r2SCAN gives the Zr-Ag compound ZrAg$_{2}$ in I4/mmm a heat of formation of -0.05 eV atom⁻¹. r2SCAN gives Tc$_{2}$Ru$_{2}$C (technetium ruthenium carbide) in P6$_{3}$/mmc a heat of formation of -0.02 eV atom⁻¹. r²SCAN+rVV10 gives HgMo3Se6 in C2/m a heat of formation of -0.65 eV atom⁻¹. HSE06 gives Si$_{7}$P$_{8}$ in C2/m a heat of formation of -0.15 eV atom⁻¹. r2SCAN gives Ba$_{4}$Bi$_{2}$Cd$_{2}$O$_{10}$(O$_{2}$) in P1 a heat of formation of -1.83 eV atom⁻¹. r²SCAN+rVV10 predicts that BiSbPo in P3m1 has a heat of formation of -0.07 eV atom⁻¹. r2SCAN predicts that MgCd$_{2}$S$_{3}$ (magnesium cadmium sulfide) in Cmc2$_{1}$ has a heat of formation of -1.09 eV atom⁻¹. r²SCAN+U gives Hg$_{2}$Ni$_{3}$SbO$_{8}$ in P4$_{3}$2$_{1}$2 a heat of formation of -1.08 eV atom⁻¹. Experimentally, BN (F-43m) has a formation enthalpy of -266.8 kJ/mol (cubic (c-BN), 298 K, fluorine combustion calorimetry). LDA gives c-boron nitride a heat of formation of -1.56 eV atom⁻¹. r2SCAN predicts that Zn$_{2}$Pt$_{3}$O$_{8}$ (zinc platinum oxide) in C2/m has a heat of formation of -0.91 eV atom⁻¹. In the lab, Al2O3 (Cr2O3 type, R-3c) shows a formation enthalpy of -1674 kJ/mol (298 K). r2SCAN gives Al2O3 in C2/m a heat of formation of -3.23 eV atom⁻¹. r2SCAN predicts that L21 MgNi$_{2}$Sb has a heat of formation of -0.20 eV atom⁻¹. r2SCAN gives the Co-Ni-Be compound CoNiBe$_{2}$ in Fm$\bar{3}$m a heat of formation of -0.35 eV atom⁻¹. As measured, TlOH (phase not stated) has a formation enthalpy of -238.9 kJ/mol (298 K). optB86b-vdW predicts that thallous hydroxide (TlOH) in R3m has a heat of formation of -0.79 eV atom⁻¹. r2SCAN predicts that Sc$_{2}$CSe in R$\bar{3}$m has a heat of formation of -1.38 eV atom⁻¹. r²SCANh gives Pb$_{4}$La$_{4}$Ti$_{7}$O$_{24}$ (lead lanthanum titanium oxide) in I4/mmm a heat of formation of -3.09 eV atom⁻¹. r2SCAN gives tantalum digermanide (TaGe$_{2}$) in P6$_{2}$22 a heat of formation of -0.20 eV atom⁻¹. r2SCAN gives the Mg-Hf-Ir-Ag compound Mg$_{2}$HfIr$_{2}$Ag in P$\bar{3}$m1 a heat of formation of -0.61 eV atom⁻¹. r2SCAN gives BiScS$_{3}$ (bismuth scandium sulfide) in R3m a heat of formation of -1.24 eV atom⁻¹. r2SCAN predicts that sodium erbium tetrafluoride (NaErF$_{4}$) in P3 has a heat of formation of -4.05 eV atom⁻¹. r²SCAN+rVV10 predicts that Zn$_{2}$SbAs in P2$_{1}$2$_{1}$2$_{1}$ has a heat of formation of -0.10 eV atom⁻¹. r2SCAN predicts that Cu$_{4}$SiS$_{5}$ in I$\bar{4}$ has a heat of formation of -0.49 eV atom⁻¹. r2SCAN predicts that PdSi3As4 in I-42m has a heat of formation of -0.05 eV atom⁻¹. r2SCAN gives Ti$_{3}$NiN (titanium nickel nitride) in Cmcm a heat of formation of -1.06 eV atom⁻¹. Experimentally, Nb2N (phase not stated) has a formation enthalpy of -59.9 kcal/mol (298 K). r2SCAN gives niobium subnitride (Nb$_{2}$N) in P$\bar{3}$m1 a heat of formation of -0.92 eV atom⁻¹. r2SCAN gives Nb$_{4}$C$_{3}$O$_{2}$ in R$\bar{3}$m a heat of formation of -1.28 eV atom⁻¹. r2SCAN gives BiN in R3m a heat of formation of 0.72 eV atom⁻¹. r2SCAN gives CaYPd$_{6}$B (calcium yttrium palladium boride) in F$\bar{4}$3m a heat of formation of -0.80 eV atom⁻¹. r2SCAN predicts that IrSi$_{3}$As$_{3}$ in Cm has a heat of formation of -0.35 eV atom⁻¹. HSE06 predicts that Ga4N3 in C2/m has a heat of formation of -0.09 eV atom⁻¹. Experimentally, SnO2 (P42/mnm) has a formation enthalpy of -138.8 kcal/mol (rutile). r²SCANh gives tetragonal rutile stannic oxide a heat of formation of -1.86 eV atom⁻¹. r²SCAN+rVV10 predicts that AgAuAs$_{2}$Te$_{2}$ in P$\bar{1}$ has a heat of formation of -0.01 eV atom⁻¹.